Computed values

* m-ZrO2 (010) slab in vacuum (P21/c, 6 cation layers), under +1.5% biaxial strain, clean surfaces: r²SCAN+rVV10 (remark: not checked against measurements; the k-mesh can miss a band edge) ionisation energy (mean of both faces) 8.04 eV, electron affinity (mean of both faces) 4.09 eV, computed band gap (counting any surface states) 4.0 eV
* (0001) slab in vacuum with 4 cation layers cleaved from bulk wurtzite AlN (space group P6_3mc), 2×2 supercell, 3 F⁻ adsorbed on the positive surface and as many H⁺ on the negative surface per 33 Å² cell: one-shot HSE06 on r²SCAN+rVV10 orbitals and geometries (remark: this method missed its lab check; sensitive to the arrangement of H; the k-mesh can miss a band edge) ionisation energy (from the bulk band edge, polarization's positive face) 9.94 eV, ionisation energy (from the bulk band edge, polarization's negative face) 5.07 eV
* freestanding (010)-oriented HfO2 thin film 2 cation layers thick, cut from the ferroelectric orthorhombic Pca2_1 phase, bulk polarization along c, pristine surfaces: r²SCAN+rVV10 (remark: not checked against measurements; the k-mesh can miss a band edge) ionisation energy (mean of both faces) 7.53 eV, electron affinity (mean of both faces) 3.50 eV, computed band gap (counting any surface states) 4.0 eV
* 6-cation-layer brookite TiO2(100) slab in vacuum, Miller indices referred to a 9.2 × 5.4 × 5.1 Å cell, 1 HCl adsorbed per 28 Å² surface cell on each side: one-shot HSE06 on r²SCAN+rVV10 orbitals and geometries (remark: this method missed its lab check; sensitive to the arrangement of H; the k-mesh can miss a band edge) ionisation energy (from the bulk band edge, mean of both faces) 9.18 eV
* a free-standing (100) film of 2 cation layers cut from polar orthorhombic (Pca21) Hf0.5Zr0.5O2, polar axis c, Hf and Zr in alternate planes, in-plane lattice relaxed, with areas as cut, bare, faces named by its polarization as cut: r²SCAN+rVV10 (remark: not checked against measurements; the film left that phase as it relaxed, and what it became depends on the search; the k-mesh can miss a band edge) ionisation energy (polarization's positive face) 8.66 eV, ionisation energy (polarization's negative face) 8.66 eV, electron affinity (polarization's positive face) 3.35 eV, electron affinity (polarization's negative face) 3.35 eV, computed band gap (counting any surface states) 5.3 eV
* a free-standing (001) film of 6 cation layers cut from polar orthorhombic (Pca21) HfO2, polar axis c, 1×2 cell, with 2 × (OH⁻ added on the positive face and H⁺ added on the negative face), doped with 1 Ce for Hf per 52 Å² cell, dopants in the outermost cation layer at the polarization's positive face: r²SCAN+rVV10 (remark: not checked against measurements; sensitive to the arrangement of H; the k-mesh can miss a band edge) ionisation energy (polarization's positive face) 6.88 eV, ionisation energy (polarization's negative face) 5.78 eV, electron affinity (polarization's positive face) 4.94 eV, electron affinity (polarization's negative face) 3.84 eV, computed band gap (counting any surface states) 1.9 eV
* a free-standing (100) film of 6 cation layers cut from β (C2/m) Ga2O3, indexed on a 12.2 × 3.0 × 5.8 Å cell, 2×1 cell, with 1 × (3 O replaced by 2 N) on each face per 35 Å² cell: one-shot HSE06 on r²SCAN+rVV10 orbitals and geometries (remark: this method missed its lab check; the k-mesh can miss a band edge) ionisation energy (from the bulk band edge, mean of both faces) 8.93 eV
* unsupported (101) slab of rutile GeO2 (space group P42/mnm) containing 6 cation layers, 2×1 supercell, 5 H2O adsorbed on each surface per 46 Å² cell: r²SCAN+rVV10 (remark: not checked against measurements; some molecules are loosely bound and turn easily; sensitive to the arrangement of H; the k-mesh can miss a band edge) ionisation energy (mean of both faces) 7.04 eV, electron affinity (mean of both faces) 4.13 eV, computed band gap (counting any surface states) 2.9 eV
* a free-standing (10-11) film of 3 cation layers cut from hexagonal (P-3m1) La2O3, indexed on a 3.9 × 3.9 × 6.1 Å cell, bare: one-shot HSE06 on r²SCAN+rVV10 orbitals and geometries (remark: not checked against measurements; the film left that phase as it relaxed, and what it became depends on the search; the k-mesh can miss a band edge) ionisation energy (face with the higher vacuum level) 3.78 eV, ionisation energy (face with the lower vacuum level) 2.99 eV, electron affinity (face with the higher vacuum level) 1.74 eV, electron affinity (face with the lower vacuum level) 0.96 eV, computed band gap (counting any surface states) 2.0 eV
* (0001) slab in vacuum with 5 cation layers cleaved from bulk wurtzite ZnO (space group P6_3mc), bare, faces named by its polarization as cut: HSE06 on r²SCAN+rVV10 geometries (remark: not checked against measurements; the film left that phase as it relaxed, and what it became depends on the search; the k-mesh can miss a band edge) ionisation energy (polarization's positive face) 6.08 eV, ionisation energy (polarization's negative face) 6.11 eV, electron affinity (polarization's positive face) 3.12 eV, electron affinity (polarization's negative face) 3.14 eV, computed band gap (counting any surface states) 3.0 eV
* unsupported (100) slab of rutile SnO2 (space group P42/mnm) containing 6 cation layers, 2×1 supercell, 2 HCl adsorbed on each surface per 30 Å² cell: one-shot HSE06 on r²SCAN+rVV10 orbitals and geometries (remark: this method missed its lab check; sensitive to the arrangement of H; the k-mesh can miss a band edge) ionisation energy (from the bulk band edge, mean of both faces) 9.21 eV